Computed values

According to DFT-PBEsol, a random distribution of O on the N sublattice of ditantalum nitride (space group P-3m1) (concentration 18% on the nitrogen sublattice, 6.1 per 100 sites overall) has a volume change from the perfect crystal with as many sites (uncertain by 0.5 points or more) of 0.0 %.